| crystal | symmetry | functional | result |
|---|---|---|---|
| SnAl3La4 | #25 | r²SCAN | number of electrons in occupied 5s states per Sn atom 1.3; occupied Sn 5s band center relative to the Fermi level -7.39 eV; number of electrons in occupied 5p states per Sn atom 2.9; occupied Sn 5p band center relative to the Fermi level -2.04 eV |
| Pt2SbS4 | #88 | r²SCAN | number of electrons in occupied 5d states per Pt atom 8.6; occupied Pt 5d band center relative to the Fermi level -3.08 eV; number of electrons in occupied 5s states per Sb atom 1.8; occupied Sb 5s band center relative to the Fermi level -8.70 eV; number of electrons in occupied 5p states per Sb atom 2.4; number of electrons in occupied 3p states per S atom 4.4 |